Computed values

With r2SCAN+rVV10, we obtain for amorphous Se0.5As0.3Sb0.15Ga0.05 (remark: a learned potential made the glass) a density of 4.818 g/cm³, a Young's modulus of 19.911 GPa, a mean coordination of 2.630, a mean bond length of 2.511 Å and a formation energy of -0.133 eV/atom.
Calculations on amorphous Hf0.54Si0.33Al0.13O1.94 with r2SCAN+rVV10 (remark: a learned potential made the glass) yield a harmonic heat capacity (100 K) of 0.144 J/(g K), a harmonic heat capacity (150 K) of 0.217 J/(g K), a harmonic heat capacity (200 K) of 0.276 J/(g K), a harmonic heat capacity (250 K) of 0.323 J/(g K), a harmonic heat capacity (300 K) of 0.359 J/(g K) and a harmonic heat capacity (400 K) of 0.411 J/(g K).
Calculations on amorphous Te0.7Si0.22As0.08 with r2SCAN+rVV10 (remark: a learned potential made the glass) yield a density of 4.832 g/cm³, a Young's modulus of 18.620 GPa, a mean coordination of 2.570, a mean bond length of 2.600 Å and a formation energy of 0.052 eV/atom.
With r2SCAN+rVV10, we obtain for amorphous silicon boron oxynitride (Si0.8B0.2O0.391N1.006) (remark: a learned potential made the glass) an electronic dielectric constant of 3.49 and a static dielectric constant of 6.91.
Calculations on amorphous BNH (atomic ratio B:N:H = 57:38:5, 3.420 g/cc) with r2SCAN+rVV10 (remark: a learned potential made the glass; the glass is under strong stress; this method failed its lab check; its conductivities tend to be low) yield a Allen-Feldman thermal conductivity (100 K) of 0.513 W/(m K), a Allen-Feldman thermal conductivity (150 K) of 1.03 W/(m K), a Allen-Feldman thermal conductivity (200 K) of 1.56 W/(m K), a Allen-Feldman thermal conductivity (250 K) of 2.04 W/(m K), a Allen-Feldman thermal conductivity (400 K) of 3.07 W/(m K) and a Allen-Feldman thermal conductivity (500 K) of 3.47 W/(m K).
With r2SCAN meta-GGA, we obtain for amorphous Si77Al23 oxynitride with 28% N (remark: a learned potential made the glass) a static dielectric constant of 6.223.
Calculations on amorphous Na2O-K2O-BaO-P2O5 (molar ratio 14.7:16.2:18.4:50.7) with r2SCAN+rVV10 (remark: a learned potential made the glass) yield a harmonic heat capacity (500 K) of 0.795 J/(g K) and a harmonic heat capacity (600 K) of 0.836 J/(g K).
With r2SCAN+rVV10, we obtain for amorphous In75Sn15Ga10 oxide (remark: a learned potential made the glass) a harmonic heat capacity (100 K) of 0.165 J/(g K), a harmonic heat capacity (150 K) of 0.240 J/(g K), a harmonic heat capacity (200 K) of 0.298 J/(g K), a harmonic heat capacity (250 K) of 0.340 J/(g K), a harmonic heat capacity (300 K) of 0.370 J/(g K) and a harmonic heat capacity (400 K) of 0.407 J/(g K).
With r2SCAN+rVV10, we obtain for amorphous Te0.85Ge0.1As0.05 (remark: a learned potential made the glass) a harmonic heat capacity (100 K) of 0.172 J/(g K), a harmonic heat capacity (150 K) of 0.190 J/(g K), a harmonic heat capacity (200 K) of 0.198 J/(g K), a harmonic heat capacity (250 K) of 0.202 J/(g K), a harmonic heat capacity (300 K) of 0.204 J/(g K) and a harmonic heat capacity (400 K) of 0.206 J/(g K).
Calculations on amorphous C4H (2.310 g/cc) with r2SCAN+rVV10 (remark: a learned potential made the glass) yield a harmonic heat capacity (500 K) of 1.39 J/(g K) and a harmonic heat capacity (600 K) of 1.60 J/(g K).
With r2SCAN+rVV10, we obtain for amorphous Ga0.46Sn0.44Zn0.1O1.67 (remark: a learned potential made the glass) a mean Born charge (Ga) of 3.05 e, a mean Born charge (O) of -2.05 e, a mean Born charge (Sn) of 4.09 e and a mean Born charge (Zn) of 2.22 e.
Calculations on amorphous Ge50Se30Te20 with r2SCAN+rVV10 (remark: a learned potential made the glass; this method failed its lab check; its conductivities tend to be low) yield a Allen-Feldman thermal conductivity at 300 K of 0.183 W/(m K) and a thermal diffusivity at 300 K of 0.130 mm²/s.